Formula & Functional & Result \\
\hline
10-µm-thick 3C-SiC drift layer with a doping concentration of 2 × 10¹⁶ cm⁻³ & Quantum ESPRESSO (PBE) & reverse bias at breakdown 216 V; electron drift velocity under breakdown conditions 1.42 10⁷ cm/s; minimum hole energy for impact ionisation 2.62 eV \\
WZ-GaN layer (thickness d = 20 µm, doping N = 4 × 10¹⁵ cm⁻³) & Quantum ESPRESSO (PBE) & reverse bias at breakdown 1760 V; maximum electric field at breakdown 1.66 MV/cm; log10 of the tunneling current at the breakdown voltage -2.72 A/cm²; electron drift velocity under breakdown conditions 1.21 10⁷ cm/s; minimum hole energy for impact ionisation 2.93 eV \\
3C-C (thickness 10 µm, doping 7e15 cm⁻³) & PBE bands corrected to HSE06 with PBE electron-phonon scattering, in energy-diffusion and device equations & reverse bias at breakdown 1710 V \\
3.3 um 3C-BN with 7E15/cm3 doping & PBE bands corrected to HSE06 with PBE electron-phonon scattering, in energy-diffusion and device equations & reverse bias at breakdown 1350 V \\
20 µm of 2H-AlGa3N4, doped to 4e15 cm⁻³ & VASP (mBJ) & reverse bias at breakdown 5860 V; log10 of the tunneling current at the breakdown voltage -10.8 A/cm²; field at which an electron creates 10⁴ electron–hole pairs per centimetre travelled 5.10 MV/cm; electron drift velocity under breakdown conditions 0.806 10⁷ cm/s; minimum hole energy for impact ionisation 5.23 eV \\
AlGaP2 (thickness 1.15 um, dopant conc. 1E+15 cm-3) & diode avalanche simulation with ionisation coefficients from HSE06-matched PBE bands and PBE phonons & reverse bias at breakdown 64.5 V \\
AlAs (thickness 1.5 um, dopant conc. 5E+15 cm-3) & VASP (PBE) & reverse bias at breakdown 58.4 V; electron ionization threshold Eth 2.98 eV; electron drift velocity under breakdown conditions 0.714 10⁷ cm/s \\
InP with a dopant density of 3 × 10¹⁶ cm⁻³ over a thickness of 0.5 µm & VASP (mBJ) & reverse bias at breakdown 27.6 V; log10 of the tunneling current at the breakdown voltage -13 A/cm²; electron drift velocity under breakdown conditions 0.532 10⁷ cm/s \\
Al2Ga2As3P (thickness 0.5 um, dopant conc. 1E+15 cm-3) & VASP (PBE) & reverse bias at breakdown 21.5 V; log10 of the tunneling current at the breakdown voltage -12.6 A/cm²; electron drift velocity under breakdown conditions 0.610 10⁷ cm/s; electric field for a hole ionisation coefficient of 10⁴ cm⁻¹ 0.417 MV/cm \\
20 um 3C-AlGa3N4 with 4E15/cm3 doping & VASP (mBJ) & reverse bias at breakdown 4060 V; log10 of the tunneling current at the breakdown voltage -16.2 A/cm²; field at which an electron creates 10⁴ electron–hole pairs per centimetre travelled 3.87 MV/cm; electron drift velocity under breakdown conditions 0.879 10⁷ cm/s; minimum hole energy for impact ionisation 4.74 eV \\
AlGa3As4 (thickness 1 um, dopant conc. 1E+15 cm-3) & VASP (mBJ) & reverse bias at breakdown 37.5 V; electron ionization threshold Eth 2.98 eV; electron drift velocity under breakdown conditions 0.491 10⁷ cm/s; electric field for a hole ionisation coefficient of 10⁴ cm⁻¹ 0.391 MV/cm \\
10 µm of 3C-GaN, doped to 1e16 cm⁻³ & VASP (PBE) & reverse bias at breakdown 567 V; log10 of the tunneling current at the breakdown voltage -4.02 A/cm²; electron drift velocity under breakdown conditions 1.18 10⁷ cm/s; minimum hole energy for impact ionisation 2.93 eV \\